Calculated properties

| compound | symmetry | case | theory | result |
|---|---|---|---|---|
| Hf2TiO6 | P42/mnm, tetragonal | (001) face, 4.7 Å film | HSE06 | surface energy γ 2.61 J/m^2 |
| ordered In0.25Ga0.75P0.75Sb0.25 | P3m1, trigonal | (11-20) face, 10.1 Å film | r2SCAN | average distance from each atom to its closest neighbor 2.398 Å; separation of the film's two opposite outermost atomic planes 9.133 Å; smallest interatomic separation 2.278 Å |
| YAu | Cmcm, orthorhombic | (100) face, 11.1 Å film | PBEsol | E_vac − E_F 3.41 eV |
| Heusler TiFe2Ga | - | (110) face, 4.1 Å film | LDA | net magnetization 0.48 Bohr magnetons per atom |